First-principles data

[HSE06] zinc blende Ge0.5Si0.5 (space group F-43m, cubic), K_Ge defect, using elemental reference phases for the atomic chemical potentials (remark: not converged with the cell's size; not checked against measurements): most stable charge with Fermi level in mid gap = 0.00 e, formation energy with Fermi level at valence band top (charge +1) = 4.92 eV, formation energy with Fermi level at valence band top (charge 0) = 4.93 eV